Simulation summary

When an isolated system of one neutral rubidium atom and one neutral thallium atom (lowest state identified, negative values mean the thallium end is negative) is calculated with scalar-relativistic r2SCAN, the dipole moment μ at an interatomic distance of 2.4 Å is -7.67 D, the dipole moment μ at an interatomic distance of 2.6 Å is -8.01 D, the dipole moment μ at an interatomic distance of 2.8 Å is -8.47 D and the dipole moment μ at an interatomic distance of 3 Å is -4.93 D.
We ran DFT (r2SCAN) on heavily doped Ge (Fd-3m) with P substituting for 0.463% of the host atoms (2.0×10²⁰ cm⁻³) (periodic charge-neutral doping, pristine r2SCAN lattice constants, SOC not included, using the L-valley conduction band edge) (remark: not checked against measurements) and found that its dopant scattering strength for electrons 0.03 eV from the band edge at scattering vector 1.11 Å⁻¹, as rms matrix element times cell volume is 76 eV Å³.
We ran B3LYP-D4/C-PCM with no outer waters on [NbF5(H2O)2]⁰(aq) (spin singlet, pentagonal-bipyramidal coordination) and found that its highest vibrational wavenumber in the harmonic approximation is 3811 cm-1.
We ran DFT (r2SCAN) on an O atom (bonded to 3 Ga; 3.78 Å from the defect) at interstitial H (charge +1; as a hydroxyl; nearest metals Zn at 2.5 Å, In at 2.7 Å, Zn at 2.8 Å, Ga at 3.0 Å and Zn at 3.0 Å) in amorphous InGaZnO_x (In/Ga/Zn molar ratio 1/3/2) (remark: such values missed their lab check; a learned potential made the glass) and found that its C_Q (e²qQ/h) of ¹⁷O is 5.11 MHz and its electric-field-gradient (EFG) asymmetry η is 0.25.
We ran r2SCAN+rVV10 on Pd(acac)2 adsorbed on bare Cu(111) (coverage 0.67 per nm², intact) and found that its shortest bond length between an Pd atom of the adsorbate and an Cu atom of the surface is 2.96 Å and its largest Pd-O bond length change upon adsorption is 0.012 Å.
We ran scalar-relativistic ωB97M-V on an isolated system of one neutral selenium atom and one neutral thallium atom (lowest state found, E(AB) − E(A) − E(B)) (remark: not checked against measurements) and found that its interatomic potential energy U(r) at r = 0.35 Å is 9448.5 eV, its interatomic potential energy U(r) at r = 0.4 Å is 6525.4 eV, its interatomic potential energy U(r) at r = 0.45 Å is 4609.4 eV, its interatomic potential energy U(r) at r = 0.5 Å is 3283.1 eV, its interatomic potential energy U(r) at r = 0.6 Å is 1751.4 eV and its interatomic potential energy U(r) at r = 0.7 Å is 1012.4 eV.
We ran harmonic transition-state theory on optB88-vdW//rev-vdW-DF2 on the reaction Ir(cod)(Cp)* → Ir(cod)* + (Cp)* on Ir(111) (cod: 1,5-cyclooctadiene) (remark: the same calculation in rev-vdW-DF2 missed its lab check on barriers; the saddle is mainly another motion than the bond's breaking) and found that its decadic logarithm of the forward rate coefficient in s⁻¹ at 200 °C is 3.0, its decadic logarithm of the forward rate coefficient in s⁻¹ at 300 °C is 4.9, its decadic logarithm of the forward rate coefficient in s⁻¹ at 400 °C is 6.2, its log10 of the reverse rate constant in s⁻¹ at 300 °C, per site at unit coverages is -18.8 and its log10 of the reaction probability per incident gas molecule at 300 °C is -1.7.
We ran transition-state theory on optB88-vdW//r2SCAN+rVV10 (no better than guessing on published processes) on the initial uptake of (2,4-dimethylpentadienyl)(ethylcyclopentadienyl)ruthenium after the inhibitor bis(dimethylamino)dimethylsilane (100 Pa; a layer with a one-molecule gap in each cell wherever it stays, which leaves SiOCH with none) on bare Cu(111) vs. methylated a-SiO2 as a SiOCH model (2.8 nm⁻² Si-CH3, 1.4 nm⁻² OH) (partial pressure of the precursor: 10 Pa) (remark: r2SCAN+rVV10 missed its lab check on sticking probabilities; first steps on ideal surfaces, not a film's selectivity; one patch of a glass that a learned potential made; the slab may have a lower form; this approach missed its lab check on selectivity; uptake on Cu(111) may be too high; uptake on SiOCH may be too low) and found that its log10 of the uptake rate ratio of Cu(111) to SiOCH at 250 °C is 2.1 and its log10 of the uptake rate ratio of Cu(111) to SiOCH at 350 °C is 1.4.
When the band of the Si-H stretch of SiH3 bonded to O (the lower in wavenumber of 2 such; one mode per cell) at the reacting site after the step O-H* + SiH3(NiPr2) → O-SiH3* + HNiPr2 on OH-terminated amorphous SiO2 (4.1 OH nm⁻²) (1.5 nm² surface cell) is calculated with rev-vdW-DF2 (remark: not checked against measurements; one small patch, and a learned potential made the glass; the product may have lower forms), the IR intensity per cell with the field normal to the surface is 6.7 km/mol.
We ran DFT (r2SCAN) on silver interstitial in amorphous Ta4N5 (geometry-optimized from the largest cavities, site average) (remark: a learned potential made the glass) and found that its Bader charge of Ag at the saddle point of the lowest-barrier hop is 0.14 e, its Ag Bader volume in the transition state for the lowest-barrier migration hop is 17.8 Å³, its magnetic moment of Ag at the saddle point of the lowest-barrier hop is 0.0 μB and its distance between Ag and the closest neighboring atom at the saddle point of the lowest-barrier jump is 2.18 Å.
We ran PBEsol ΔSCF on r2SCAN+rVV10 geometries on a Mo atom (bonded to 6 F) of intact adsorbed MoF6 on bare W(110) (coverage 0.88 per nm²) (remark: not checked against measurements; partly dissociated, with a bond stretched by over 18%; at best metastable, as a reacted form is lower; about the mean of a spin-split line; less sure for a transition metal in a compound) and found that its XPS chemical shift of Mo 3d5/2 vs. Mo bonded to 6 F in MoF6(g) (adsorbate-free surface work function added) is -8.28 eV.
When an F atom (bonded to Br; F-Br 1.83 Å; one of 2 alike) of gaseous bromine trifluoride (BrF3) (molecule in isolation) is calculated with RPBE ΔSCF on r2SCAN+rVV10 geometries, the F 1s XPS binding energy on the vacuum scale with single-line experimental calibration is 691.83 eV and the F 1s BE shift (reference: F attached to H in HF vapor) is -2.48 eV.
We ran r2SCAN on r2SCAN+rVV10 geometries on a P atom (bonded to 3 C) of gaseous triethylphosphine (PEt3) (molecule in isolation) and found that its P Bader charge (ground state) is 1.43 e and its Bader charge on core-ionised P, counting the hole's positive charge is 0.38 e.
We ran r2SCAN-D4//ωB97X-D3(BJ) on the gas-phase dissociation Ti(OMe)3(SMe) → Ti(OMe)3 + SMe (remark: not checked against measurements) and found that its BDE at 0 K is 3.05 eV.
When a Zn atom (bonded to 4 O; 3.02 Å from the defect) at interstitial H (charge +1; as a hydroxyl; nearest metals In at 2.8 Å, Zn at 2.9 Å, In at 3.0 Å, Zn at 3.0 Å and In at 3.1 Å) in amorphous InGaZnO4 of low density (5.24 g/cm³) is calculated with DFT (r2SCAN) (remark: such values missed their lab check; a learned potential made the glass; includes a lasting rearrangement of the glass), the ⁶⁷Zn C_Q is 30.3 MHz and the electric-field-gradient (EFG) asymmetry η is 0.26.
We ran DFT-PBEsol on tetragonal (P42/nmc) HfO2 with Sr on 6.25% of the cation sites and compensating vacancies on 3.12% of the O sites (stress-free, one quasi-random Hf30Sr2O62 cell) (remark: not checked against measurements; the tetragonal cell is distorted, and is tetragonal only on average) and found that its smallest pseudocubic lattice constant is 5.089 Å, its pseudocubic lattice parameter b_pc, with a_pc ≤ b_pc ≤ c_pc is 5.106 Å and its largest pseudocubic lattice parameter is 5.149 Å.
We ran RPBE//rev-vdW-DF2 on scission of surface-bound CHC into surface-bound CH and a carbon adatom on the Si termination of NiSi2(111) (remark: not checked against measurements) and found that its reaction energy at infinite separation of the adsorbed species is 1.23 eV.
When a vacancy of Si in ZrSiO4 [I41/amd] (charge -1, spin 1/2, about C1 symmetry, nucleus: O with 1 O at 1.31 Å, part of the defect and with the most spin) is calculated with hybrid DFT (HSE06) (remark: the state is in doubt), the ¹⁷O A_iso is -58.3 MHz, the axial component of the ¹⁷O hyperfine tensor, (A∥ − A_iso)/2 is -115 MHz, the ¹⁷O nuclear quadrupole coupling e²Qq/h is 18.9 MHz, the EFG asymmetry (V_xx − V_yy)/V_zz is 0.56, the Voronoi spin population of the atom is 0.668 electrons and the s-orbital spin population in the atom's PAW sphere is 0.012 electrons.
We ran r2SCAN-D4//PBE0-D3(BJ) on the gas-phase reaction Te(OEt)2 + H2O → Te(OH)(OEt) + EtOH (remark: not checked against measurements) and found that its heat of reaction at 298 K (ΔH, negative if exothermic) is 11.1 kJ/mol.
When a Si atom (bonded to 4 O at 1.61 to 1.63 Å; 5.5 Å into the amorphous SiO2 from the interface) in a stack of SiO2/Si0.75Ge0.25(110) system with the in-plane lattice parameter fixed to that of Si is calculated with HSE06 ΔSCF (remark: atoms' shifts narrowly missed their lab check; one small model of the interface; the frozen core made Si's shifts 12% too large in test molecules; includes this model's interface dipole), the Si 2p XPS peak shift toward higher binding energy from the average position inside the Si0.75Ge0.25 is 3.87 eV.
We ran PBE0-D3(BJ)//ωB97X-D3(BJ) on the reaction SiF2(g) + e⁻ → SiF⁻(g) + F(g) (remark: not checked against measurements) and found that its E_th (thermochemical, 0 K) is 5.44 eV.
When a substrate-free ultrathin HfO2 film (polar orthorhombic Pmn21 parent phase, (110) orientation, 2 cation layers) (3.4 x 5.1 x 3.8 Å reference cell for hkl, uncovered surfaces) is calculated with r2SCAN+rVV10 (remark: not checked against measurements; the k-mesh can miss a band edge), the average ionization potential of the two surfaces is 6.76 eV, the EA (average of both surfaces) is 2.43 eV and the computed E_g (counting any surface states) is 4.3 eV.
When H_i near the interface of nitrided SiO2 with polar-face 4H-SiC (1.2 Å into the amorphous SiO2 from interface 2, the C face, (000-1), of 4H-SiC against nitrided SiO2, bonded to 1 N at charge +1, bonded to 1 O at charge -1) is calculated with hybrid DFT (HSE06) (remark: one site in one model; the H stays a proton, with its electrons on the stack's own atoms; its depth differs with its charge; this method missed its lab check), the effective correlation energy U_eff at charge state 0 is -0.55 eV.
We ran r2SCAN+rVV10 on the reaction C2H5* → H* + C2H4(g) (β-hydride elimination; the group's β H atom goes to the C atom that bore the alkyl) at two neighbouring atoms of a step's edge (C-C2H5 and C-H) on 4H-polytype SiC, (0001) surface with bilayer steps, remaining dangling bonds terminated by H (2.62 nm² supercell) (remark: not checked against measurements) and found that its energy change of reaction, final state = separated products is 0.54 eV, its ΔE_rxn (adsorbed products, before desorption) is 0.29 eV and its ΔE_des of the gaseous product is 0.24 eV.